| compound | case | method | remark | energetically favoured charge state with E_F at the top of the ZnO valence band [e] | lowest-energy charge state with the Fermi level at the ZnO CBM [e] |
|---|---|---|---|---|---|
| an O vacancy near the interface of amorphous Al2O3 on ZnO(11-20) | 3.9 Å into the ZnO from interface 2, at a site bonded to 4 Zn | DFT (r2SCAN) | one site in one model; shallow levels aren't counted | 2 | 0.00 |